ZnCdSnGeAs4 in P1 / r2SCAN meta-GGA / mixing enthalpy with respect to P1 ZnCdGe2As4 and P1 ZnCdSn2As4 6.996 meV per atom